According to r2SCAN, a Zn atom (bonded to 4 O; 3.90 Å from the defect) at an O vacancy (charge +2; the missing O was bonded to 1 Ga and 2 Zn; nearest metals Zn at 1.8 Å, Ga at 2.4 Å, Zn at 2.5 Å, Zn at 2.7 Å and Ga at 2.8 Å) in a-In–Ga–Zn–O with cation ratio In:Ga:Zn = 1:3:6 (remark: not checked against measurements; a learned potential made the glass; includes a lasting rearrangement of the glass; without the cell's charged background, about 0.2 eV higher per unit of positive charge; with the core hole its sign may differ) has an initial-state chemical shift of the Zn 1s binding energy from its mean in the defect-free film of -0.16 eV and an initial-state ΔBE(Zn 1s) vs. the same atom without the defect of -0.13 eV.

At the transition-state theory on r²SCAN+rVV10 level, one Ne atom in Al₃O₃N (amorphous) (single-cell bottleneck, center-to-nearest-atom distance 1.84 Å in the pristine glass, closest approach 2.04 Å between Ne and Al) (remark: not checked against measurements; a learned potential made the glass; bonds of the glass change; what the saddle joins is unconfirmed; the barrier is only a lower bound for its path; uncertain by an order of magnitude or more; a real film may be far more permeable) shows a common logarithm of that cell's permeation coefficient in mol/(m s Pa) for a dilute gas at 25 °C of -64.4, a common logarithm of that cell's permeation coefficient in mol/(m s Pa) for a dilute gas at 200 °C of -45.8 and a common logarithm of that cell's permeation coefficient in mol/(m s Pa) for a dilute gas at 400 °C of -36.4.

At the B3LYP-D4/C-PCM level, TS4 of Si-N bond breaking in Si(NH₂)₂F-N(SiH₃)₂ (SiN_x cluster model) by H2O with NH₃ assistance in water (3 further explicit waters, etchant at 1 mol/L, associative path; at this point: H transfer) shows a silicon–nitrogen separation along the bond to the leaving group of 1.756 angstrom and a magnitude of the imaginary frequency ν‡ of 970 1/cm.

According to ωB97M(2) with measured sublimation enthalpies and rev-vdW-DF2's formation energy of the solid, the reaction 3 Mo(N(CH3)2)4(g) + SiH3N(CH3)2(g) → Mo3Si(s) + 8 HN(CH3)2(g) + 5 CH3NCH2(g) (remark: the same calculation in ωB97M-V missed its lab check) has a ΔH(298 K) of reaction of -1.64 eV.